Calculated properties

Cs2SrVI6 [Fm-3m]
functional: r2SCAN+U+rVV10
CBM effective mass: 1.30 mₑ

cubic Ni4ZrSb [F-43m, cubic]
functional: r2SCAN
B0: 178 GPa

orthorhombic PuUMn2O8 [Cmmm, orthorhombic]
functional: r2SCAN+U
magnetic moment: 1.00 μB per atom

tetragonal ScBaP [P4/nmm, tetragonal]
functional: r2SCAN+rVV10
N_5d(EF) of Ba in states/(eV·Ba atom): 0.51
N_3d(EF) of Sc in states/(eV·Sc atom): 0.99
N_3p(EF) of P in states/(eV·P atom): 0.11

V2Rh3Ir3 [Amm2], 193Ir Mössbauer spectrum
functional: r2SCAN
site-averaged isomer shift δIS (rel. to Ir metal): 0.98 mm/s

Ag2AlTeSe4 [P1]
functional: r2SCAN+rVV10
N_4d(EF) of Ag in states/(eV·Ag atom): 0.17
N_3p(EF) of Al in states/(eV·Al atom): 0.044
N_5s(EF) of Te in states/(eV·Te atom): 0.018
N_5p(EF) of Te in states/(eV·Te atom): 0.86
N_4p(EF) of Se in states/(eV·Se atom): 0.38

triclinic CdKRb2F6 [P-1, triclinic]
functional: r2SCAN
dNN(Cd–F): 2.11 Å
dNN(K–F): 2.52 Å
dNN(Rb–F): 2.84 Å

SrPtGeSi2 [I4mm]
functional: r2SCAN
wavelength of the dip in R(λ): 490 nm
minimum reflectance of the dip: 45 %